## α-cristobalite SiO$_{2}$(101) with 4.9 Q³ silanols/nm², V atom (in ClH2NOV; bonded to O, N and Cl, and to O of the surface) of the adsorbed product of the step O-VOCl2* + NH3 → O-VOCl(NH2)* + HCl (earlier: VOCl3 binds at O-H and loses Cl as HCl), 0.61 nm⁻² coverage
r²SCAN on r²SCAN+rVV10 geometries results
remark: the product may have lower forms; less sure, as electrons probably drifted into a level that the hole pulls down
net Bader charge of the core-ionized vanadium atom, core-hole charge included: 1.78 e
Bader electrons gained by the adsorbate upon core-hole creation (overestimates the charge transfer): 0.42

## trigonal W$_{2}$C (tungsten semicarbide) (P-31m, trigonal), vanadium diffusion via vacancies, occupying the W lattice site, associated with a missing W atom
r²SCAN results
Q$_{Bader}$(V), lowest-energy state: 1.23 e
magnetic moment of V in the lowest-energy state: 0 μ_B
defect relaxation volume in the ground state: -6.5 Å³
d$_{min}$(V-C) in the lowest-energy configuration: 2.05 angstrom